Simulation summary

TiZn8Ag16Si7O32 (space group No. 1) was studied in r2SCANh, where its cell volume per atom equals 13.1 Å3/atom.

Within HSE06, Y6Bi17TcO36 (space group P1) is found to have a calculated direct band gap of 2.79 eV.